ZrVSi (P4/nmm), (111) slab / DFT-PBEsol / surface energy per unit area 2.43 J m-2